Simulation summary

bare Ti(0001) surface, surface Ti atom (bonded to 9 Ti, and to O and Ru of the adsorbate; 0.2 Å below the adsorbate-free surface's top heavy atom; one of 2 alike) beside reacted RuO4 (split into ORu (on Ti) and 3 × O (on Ti)), coverage 0.84 per nm² by r2SCAN+rVV10 (remark: other products may be lower) => shortest bond length Ti-Ti 2.70 Å, longest bond length Ti-Ti 3.05 Å, bond length Ti-O (to the adsorbate) 2.05 Å, bond length Ti-Ru (to the adsorbate) 2.30 Å